* B3AsPSb (Cm, monoclinic): optB86b-vdW (remark: doubtful: it includes the strain energy of another functional's geometry) energy relative to the composition-weighted average of B3As2Sb and B3P2Sb in their Imm2 forms 3.402 meV/atom